orthorhombic WNbCa2N5 (Cmc21, No. 36); r²SCAN; distance to the next valence band: 0.11 eV
Tl4ScCl7 (C2/m); r²SCAN+rVV10; distance to the next valence band: 0.19 eV
tetragonal Er2P3N7 (P-421m, No. 113); r²SCAN; distance to the next valence band: 0.00 eV
monoclinic Sn2PbRb2S4 (C2/m, No. 12); r²SCAN+rVV10; distance to the next valence band: 0.95 eV